Crystal & Space group & Case & Functional & Remark & Result & observed \\
\hline
Pt2NiCd & C2/m & (010) surface, 8.3 Å film & LDA (VWN) & - & density of states within about 0.2 eV of the Fermi level 1.403 states/eV per atom & - \\
CuO(101) & No. 131 & 7.6 Å film & GGA-PBEsol & - & density of states within about 0.2 eV of the Fermi level 0.694 states/eV per atom & - \\
ordered Ta$_{0.25}$Nb$_{0.75}$(110) & No. 225 & 6.9 Å film & GGA-PBEsol & - & density of states within about 0.2 eV of the Fermi level 1.336 states/eV per atom & - \\
Ge$_2$Pt(010) & No. 58 & 12.4 Å film & GGA-PBEsol & - & density of states within about 0.2 eV of the Fermi level 0.435 states/eV per atom & - \\
HfTe$_3$ & No. 11 & 2D sheet, 1 layer & GGA-PBEsol & - & density of states within about 0.2 eV of the Fermi level 0.339 states/eV per atom & - \\
Cu3Au-type MnNi$_3$ & - & - & GGA-PBE & - & density of states within about 0.2 eV of the Fermi level 1.036 states/eV per atom; spin polarisation near the Fermi level 10.10 %; largest spin moment on one atom 3.057 μB & ordered moment = 3.18 μB (for Mn, ordered alloy, average Mn moment) \\
HgTe & No. 119 & - & GGA-PBE & - & density of states within about 0.2 eV of the Fermi level 0.386 states/eV per atom; mean Fermi velocity 11.17 10⁵ m/s & - \\
Cu$_2$NiSn(001) & No. 63 & 6.5 Å film & GGA-PBE & - & density of states within about 0.2 eV of the Fermi level 0.569 states/eV per atom & - \\
AgCuIn$_4$(100) & No. 97 & 6.9 Å film & GGA-PBE & - & density of states within about 0.2 eV of the Fermi level 0.442 states/eV per atom & - \\
RhGe & - & (100) film, about 9 Å thick & GGA-PBEsol & - & density of states within about 0.2 eV of the Fermi level 0.677 states/eV per atom & - \\
PtSi$_2$Ti(100) & No. 31 & 8.0 Å film & DFT-LDA & - & density of states within about 0.2 eV of the Fermi level 0.486 states/eV per atom & - \\
CaCd$_3$ & - & film with its surfaces parallel to the (111) planes, about 13 Å thick, with Y for the outermost Ca & revPBE & doubtful & density of states within about 0.2 eV of the Fermi level 0.621 states/eV per atom & - \\